At the r²SCAN+rVV10 level, triclinic MoSeS₃Cl [P-1, No. 2] shows a nearest-neighbour spacing d(S–S) of 2.02 Å, a closest Mo–S contact distance of 2.40 Å, a closest Se–S contact distance of 2.41 Å and a closest Se–Cl contact distance of 2.46 Å.
According to DFT (r2SCAN), tetragonal SrMg₂H₆ [P4/mmm, No. 123] has a formation energy relative to the convex hull of 2 meV atom⁻¹, an atomisation energy per atom of 2.55 eV atom⁻¹ and a mass per unit volume of 2.07 g/cm3.
At the DFT (r2SCAN) level, SrPdP [P63/mmc] shows a bare conduction-electron plasma energy E_p of 4.81 eV, a lowest of the three principal unscreened plasma energies of 0.88 eV, a lowest-energy plasmon of 3.47 eV, a spectral width of the transmission window above the plasmon of 0.00 eV, a negative of the ratio of the real to the imaginary part of the permittivity at 633 nm of 0.10 and a solar absorptance α_s (opaque) of 47 %.
According to DFT (r2SCAN), orthorhombic Mg₃RhGa [Pmmn, No. 59] has a volume per atom of 18.3 Å^3/atom.
At the DFT (r2SCAN) level, hexagonal GdAgTl [P-6m2, No. 187] shows a volume per atom of 24.1 Å^3/atom.
According to hybrid DFT (HSE06), tetragonal TiGeVO₆ [P4₂nm, No. 102] has a calculated E_g of 3.04 eV.
At the DFT (r2SCAN) level, orthorhombic TaWMo₂ [Immm, No. 71] shows an ω_p of 6.89 eV, a root mean square (RMS) electron velocity on the Fermi surface of 8.96 ×10⁵ m/s, a ρλ of 9.75 ×10⁻¹⁶ Ω m², a min. plasma freq. of 6.59 eV, a ħω_p (max) of 7.12 eV and a product of bulk resistivity and mean free path (ρ_0λ) along the optimal axis of 9.01 ×10⁻¹⁶ Ω m².
At the r²SCAN+rVV10 level, triclinic C₁₆H₁₃IOSe [P-1, No. 2] shows an average QTAIM atomic volume of C of 10.6 Å3, an average QTAIM atomic volume of H of 6.6 Å3, an average QTAIM atomic volume of O of 13.9 Å3, an average QTAIM atomic volume of Se of 29.9 Å3 and an average QTAIM atomic volume of I of 43.9 Å3.